When AlInGaTe3 (C2/m) is calculated with r2SCAN meta-GGA, the average distance from In to its 6 nearest neighbors is 3.080 Å and the average distance from Al to its 6 nearest neighbors is 2.913 Å.
When orthorhombic Y3ScIn2N6 (Pmmm, orthorhombic) is calculated with r2SCAN meta-GGA, the average distance from In to its 6 nearest neighbors is 2.374 Å.